Computed values

| Compound | Symmetry | System | Theory | Remark | Result |
|---|---|---|---|---|---|
| In2GaAlSe6 | C2/c | - | r2SCAN+rVV10 | - | E_f -0.7 eV atom⁻¹ |
| NbRh | - | (101)-oriented slab, ≈11 Å thick, Nb → Zr substitution at the outermost Nb sites | PBEsol | - | mean nearest-neighbour distance 2.686 Å; geometric thickness (center to center of the outermost atoms) 9.377 Å; shortest interatomic distance between a substituted site and the remainder of the film 2.721 Å |
| VMo5Ge2 | P-4m2 | neutral vacancy on the vanadium sublattice, vs. pure elements, 32 atoms/cell | optB88-vdW | doubtful: it includes the strain energy of another functional's geometry | formation energy 2.3 eV |
| Ag12SiGeS2O16 | I-4m2 | - | r2SCAN | - | ΔH_mix relative to Ag6SiSO8 (I41/amd) and Ag6GeSO8 (I41/amd) 0.025 meV/atom |
| Na3GaI4 | I4/mmm | neutral gallium on the sodium site (site 1 of 2), 32-atom host supercell | r2SCAN | - | average nearest-neighbor outward relaxation at the defect site 0.041 Å; largest host-atom relaxation distance 0.054 Å |
| Cd5InHg2Zn4S12 | P3m1 | far configuration | r2SCAN+D3(BJ) | - | calculated largest Eg near the Fermi energy 0.769 eV; calculated HOMO-LUMO energy gap ΔEHL 0.000 eV |
| Mn6Fe2Co3Ge | Amm2 | - | PBEsol | - | volumetric mass density 8.445 g/cc; mean nearest-neighbour distance 2.424 Å; a 5.697 Å; b-axis lattice constant 3.984 Å; cell length c 11.97 Å; average nearest-neighbor distance around Co (CN = 8) 2.444 Å |
| V3MnGa2C2 | P3m1 | titanium atom occupying a manganese lattice site, substitution level 1/4 | r2SCAN | - | density of states N(E) averaged over approximately EF ± 0.4 eV 0.529 states/eV per atom; DOS spin polarization near EF 1.43 %; largest local spin magnetic moment μ_spin 2.690 μB |